Simulation summary

[r²SCAN+rVV10] MFM capacitor at V = 0 (film: Pca21 Hf0.5Zr0.5O2 (001), both electrodes: TiN (111) with Ti termination), 8 cation planes thick, ordered alloy, rock-salt TiN strained to fit the film, abrupt single-domain model, polarization counted from cubic fluorite, with La in place of all the outermost cations and 1/2 O removed for each outermost cation at its top interface, polarized toward the top interface (remark: not checked against measurements; sensitive to spin; the reference film became distorted at an interface): ΔΦBn (top interface, vs. stoichiometric interface) = 0.58 eV
[RPBE on r²SCAN+rVV10 geometries] a shorted capacitor of polar (Pca21) Hf0.5Zr0.5O2 (001) between Mo(110) electrodes, 8 cation planes thick, ordered alloy, bcc Mo strained to fit the film, single domain, polarization counted from cubic fluorite, with Ge in place of all the outermost cations at its top interface, polarized toward the top interface (remark: not checked against measurements; an interface reacted): ΔΦBn (top interface, vs. stoichiometric interface) = -0.41 eV